{"compound": "breyite (CaSiO3)", "method": "SevenNet-0 (machine-learned potential)", "formation energy per atom [eV/atom]": -3.05, "expt.": "formation enthalpy -1567.3 kJ/mol (wollastonite, 298 K)"}
{"compound": "Sr2LiAg3Al2Se8", "space_group": "P2, #3", "method": "PBEsol", "formation energy per atom [eV/atom]": -0.90}